First-principles data

- antipolar orthorhombic (Pbca) HfO2 with Y on 9.38% of the cation sites and V on 9.38% of the cation sites, stress-free, one quasi-random Hf26Y3V3O64 cell: r2SCAN+rVV10 unit-cell volume per cation site 32.80 Å³
- 3C-carborundum, B-B pair (B_C–B_C), 3C polytype, charge +1, spin 1/2, about Cs symmetry, nucleus: C with 4 Si at 1.85 to 1.89 Å, 3.01 Å from the atom with the most spin: PBEsol on HSE06 geometries (remark: probably depends on the cell's size) isotropic ¹³C hyperfine coupling constant 3.07 MHz, dipolar ¹³C hyperfine coupling constant T (A∥ = a_iso + 2T) 3.16 MHz, integrated spin magnetization in the atom's Voronoi volume 0.029 electrons
- GaN(10-10) (clean surface), C atom (bonded to H and 2 C; C-C 1.38 to 1.43 Å) of intact adsorbed Pt(MeCp)Me3, adsorption density 1.01 nm⁻²: PBEsol ΔSCF on r2SCAN+rVV10 geometries (remark: its lab check passed, but had no case like this; partly dissociated, with a bond stretched by over 18%; at best metastable, as a reacted form is lower) C 1s core-level binding energy (CLBE, from the surface's pre-adsorption vacuum level, aligned to one measured peak) 289.19 eV
- dangling bond of O3≡Si• type near the Si(001)/SiO2 interface, 3.1 Å into the amorphous SiO2 from interface 1, total charge 0, reaction: Si• + H2O → Si-OH + H: r2SCAN+rVV10 (remark: one path at one site in one model; the bonds that change differ from those named; the released atom ends up bonded, not free; not checked against measurements) energy of the transition state with respect to the neutral dangling bond plus free H2O -0.38 eV, final-state energy on the reaction path, measured from the unreacted neutral dangling bond and isolated H2O -1.92 eV
- amorphous In-Ga-Zn oxide (In:Ga:Zn = 1:1:2), O atom (neighbours Zn at 1.85 Å (which has 3 O), Zn at 2.02 Å (4 O), Zn at 2.02 Å (4 O), In at 2.14 Å (5 O)), defect-free, quenched sample 7, rearranged to a lower form, 1 eV broadening, energy scale calibrated to ZnO's measured peak: r2SCAN with a full core hole (remark: not checked against measurements; a learned potential made the glass) peak absorption cross section at the oxygen K edge (1st peak out of 3) 1.00 Mb, O K-edge absorption cross section at the 2nd of 3 peaks 0.88 Mb, absolute height of the 3rd of 3 oxygen K-edge absorption peaks 0.49 Mb
- ligand-exchange equilibrium [MoO(OH)3(H2O)] + C2H8O7P2 ⇌ [MoO(C2H6O7P2)(OH)(H2O)2] + H2O in water, ligand, in any protonation state: 1-hydroxyethane-1,1-diphosphonate: PBE0-D3(BJ)/SMD//B3LYP-D4 with 12 explicit outer waters (remark: not checked against measurements, and ωB97M-V/SMD's mean absolute error on binding constants is 2.5 log units) log K at 25 °C 6.5
- bilayer of HfSSe (S-Hf-Se from the bottom) on HfSSe (Se-Hf-S from the bottom) midway between AcB CbA and AcB AcB stacking, stacking listed bottom to top, anions in uppercase: r2SCAN+rVV10 (remark: not checked against measurements) energy relative to the AcB CbA stacking 3.09 meV per unit cell, distance from the top atomic plane of the lower layer to the bottom atomic plane of the upper layer 3.173 Å
- amorphous oxide with a metal composition of In:Ga:Zn = 3:2:1, O atom (bonded to 1 In, 1 Ga and 2 Zn; 3.08 Å from the defect) at interstitial H (charge +1; as a hydroxyl; nearest metals In at 2.3 Å, In at 2.5 Å, In at 2.6 Å, Zn at 2.7 Å and In at 2.8 Å): DFT (r2SCAN) (remark: not checked against measurements; a learned potential made the glass; without the cell's charged background, about 0.2 eV higher per unit of positive charge; with the core hole its sign may differ) O 1s XPS binding energy shift (initial-state approximation) referenced to the mean of all O sites in the defect-free film 0.37 eV, change in the atom's initial-state O 1s binding energy on introducing the defect 0.27 eV
- bare α-Al2O3(1-102), Br atom (bonded to Al of the surface; accepting an H bond from O) of reacted HBr (split into Br (on Al) and H (on O)), coverage 0.82 per nm²: r2SCAN+rVV10 (remark: other products may be lower) adsorbate–substrate bond distance d(Br–Al) 2.41 Å, H-bond distance as acceptor, measured to the H on the donor O 2.16 Å, height above the topmost non-hydrogen atom of the adsorbate-free surface 2.1 Å
- bilayer of GaSe-type Ga2SeTe (Te-Ga-Ga-Se from the bottom) on ZrSe2 in AbC AbbA stacking, bottom-up stacking notation, uppercase anions, strained into a commensurate 1×1 cell: DFT-LDA (remark: not checked against measurements; rough, as the gap is nearly or fully closed) valence band maximum with respect to the top-surface vacuum level -5.192 eV, CBM vs. vacuum (top surface) -5.249 eV
- bare TiN(100), C atom (in C4H10Al; bonded to 2 H, C and Al; one of 2 alike) of the adsorbed product of the step AlEt3 → AlEt2* + Et*, coverage 0.86 per nm²: r2SCAN ΔSCF on r2SCAN+rVV10 geometries (remark: not checked against measurements; the product may have lower forms) core-level C 1s binding-energy shift (relative to C bonded to 2 H, C and Al in gaseous AlEt3, after adding the adsorbate-free surface's work function) -2.28 eV, initial-state part of the C 1s shift (relative to C bonded to 2 H, C and Al in gaseous AlEt3, after adding the adsorbate-free surface's work function) -0.07 eV, final-state (screening) part of the C 1s shift (relative to C bonded to 2 H, C and Al in gaseous AlEt3, after adding the adsorbate-free surface's work function) -2.21 eV
- bare (001) surface of monoclinic ZrO2, etch step *ZrF2 + *O + HF(g) → *ZrF2-F + *O-H (HF splitting its H-F bond; once the site has reacted with 2 HF), A_cell = 1.07 nm²: r2SCAN+rVV10 (remark: the surface is metastable, as it has a lower form) E_HOMO − E_vac of the slab before reaction -7.63 eV, energy of the lowest unoccupied state of the initial slab, referenced to vacuum -3.64 eV
- amorphous HfO2 with 2 Cl substituted for each O at 0.8 per nm², from the bare surface, recoil ejection of HfCl from the surface, Hf at z_top − 1.50 Å (z_top = highest atom), HfCl kicked as one unit along the outward normal with its shared ligands, bonded to the surface via 5 Hf-O and 1 Cl-Hf, A = 1.19 nm², T = 0 K, 20.46 eV recoil, single trajectory, fragment = kicked atoms + ligands that went with them − any that came off: r2SCAN molecular dynamics (remark: a learned potential made the glass) normal-component kinetic energy of the leaving fragment at 110.76 fs 4.56 eV, normal-component kinetic energy of the leaving fragment at 137.45 fs 3.67 eV, normal-component kinetic energy of the leaving fragment at 163.75 fs 3.53 eV, normal-component kinetic energy of the leaving fragment at 194.62 fs 2.29 eV, normal-component kinetic energy of the leaving fragment at 231.51 fs 1.87 eV, normal-component kinetic energy of the leaving fragment at 273.51 fs 1.68 eV
- SiH3N(CH3)2 adsorbed on Si-terminated CoSi2(111) precovered with 2.7 Me-amd per nm², 1.49 nm² cell, Me-amd: N,N'-dimethylacetamidinate: r2SCAN+rVV10//rev-vdW-DF2 (remark: the same calculation in rev-vdW-DF2 missed its lab check on clean surfaces; an adsorbed state may be short-lived; the layer has a lower arrangement that the search missed; the clean surface's cell may differ in width; it binds differently on the clean surface) coverage-induced change in adsorption energy from the clean surface (positive if weaker) 0.68 eV
- low quartz (silicon(IV) oxide), As-Hf pair (As_Si–Hf_Si), charge 0, spin 1/2, about C1 symmetry, nucleus: O with 2 Si at 1.62 to 1.63 Å, 4.23 Å from the atom with the most spin: r2SCAN on HSE06 geometries (remark: this charge is never the stable one; in a test radical the isotropic part was over 25% off the all-electron value) ¹⁷O isotropic hyperfine coupling constant -4.74 MHz, anisotropic ¹⁷O hyperfine coupling constant b (A∥ = a + 2b) -3.08 MHz
- solid Sc(C13H28N3)(C5H5)2 (C13H28N3 has SMILES CC(C)N=C([N-]C(C)C)N(C(C)C)C(C)C), molecular solid, space group: P21/c, formula units per primitive cell: 4, packing: hypothetical, from the Y analog: r2SCAN-D4//rev-vdW-DF2 (remark: the same calculation in rev-vdW-DF2 missed its lab check on differences between like compounds) ΔE_sub (static, no vibrations) 123.7 kJ mol⁻¹, enthalpy of sublimation at 298 K, estimated as the static sublimation energy minus 2RT 118.8 kJ mol⁻¹, ΔE_disp (D4 part of the static sublimation energy) 86.1 kJ mol⁻¹
- polar Pca2₁ phase of Hf0.5Zr0.5O2 doped with N on 3.12% of anion sites and compensated by vacancies on 1.56% of O sites, (111) layer biaxially strained by +2%, one Hf16Zr16O61N2 quasirandom cell, no configurational averaging: r2SCAN+rVV10 mass density 8.021 g/cm^3, effective IR-active phonon frequency 287 cm-1
- bare β-Ga2O3(010), ordered monolayer of the thiol C4H10S (R-SH → RS* + H*, R = butyl, H* on a surface anion), 2.91 molecules per nm², 2 per cell: r2SCAN+rVV10 on rev-vdW-DF2 geometries (remark: this kind of calculation missed its lab check; such changes were mostly too negative) coating-induced vacuum level shift without band bending -1.10 eV
- Si_db + S (site back-bonded to three Si) near the interface of a HfO2 film on a Si(001) substrate, interface 1 (HfO2 on the upper Si(001) face), 0.6 Å into the Si: TASK (remark: one site in one model; shallow levels aren't counted; a lower structure may be missing; the passivant also bonds to other atoms; the defect moves or rebonds away from this site) charge state stable for all Fermi levels in the Si band gap 0.00 e
- the reaction HCOOH* → HCOO* + H* on Ru(0001) precovered with 1.3 dmpd per nm², 1.59 nm² cell, dmpd: 2,4-dimethylpentadienyl: harmonic transition-state theory on rev-vdW-DF2 (remark: this method missed its lab check on clean surfaces' barriers) log₁₀ of the forward rate constant k_f (s⁻¹) at 200 °C 13.0, log₁₀ of the forward rate constant k_f (s⁻¹) at 300 °C 13.1, log₁₀ of the forward rate constant k_f (s⁻¹) at 400 °C 13.1, lg(k_rev/s⁻¹) at 300 °C, site-normalised, unit coverages 2.7
- hydroxylated h-La2O3(0001) with 10.0 OH nm⁻², C atom (bonded to 2 O and C, and to O of the surface) of intact adsorbed acetic acid, adsorption density 0.83 nm⁻²: r2SCAN on r2SCAN+rVV10 geometries (remark: one of several forms of this termination; the surface is metastable, as it has a lower form; at best metastable, as a reacted form is lower; a bond of the surface opens; a little less sure, as it converged slowly) Bader atomic charge q(C) in the core-hole final state, hole charge counted 0.45 e, ΔN_Bader of the adsorbate (core-hole state minus ground state, overestimates charge transfer) 0.51
- diamond cubic elemental silicon, substitutional Ir impurity (Ir_Si), total magnetic moment 1 μB for q = 0 and 0 μB for q = -1: DD-r2SCAN (remark: such barriers missed their lab check, and real ones can be far lower) Marcus barrier for electron capture in charge state 0 0.00 eV, Marcus barrier height for hole trapping at the defect with charge -1 1.10 eV
- ZrSiO4 [I41/amd], N on O's site next to P on Si's site, charge -1, spin 1/2, about C1 symmetry, nucleus: P with 3 O at 1.55 to 1.57 Å and 1 N at 1.56 Å, part of the defect, 3.68 Å from the atom with the most spin: hybrid DFT (HSE06) (remark: this charge is never the stable one; the isotropic part lacks core polarization) isotropic component of the phosphorus-31 hyperfine tensor 1.05 MHz, b(³¹P) (A∥ = a + 2b) 1.81 MHz
- polar orthorhombic (Pca21) Hf0.25Zr0.75O2 with Ba on 3.12% of the cation sites and compensating vacancies on 1.56% of the O sites, fully relaxed at zero stress, one Zr24Hf7BaO63 special quasirandom structure, uniform switching path that exchanges the polar and spacer layers: DFT (r2SCAN) (remark: the same calculation in r2SCAN+rVV10 missed its lab check; real films switch at far lower fields) forward intrinsic coercive field (maximum-slope estimate from the switching path) 10.6 MV/cm, intrinsic coercive field from the maximum slope of the switching path, backward 9.4 MV/cm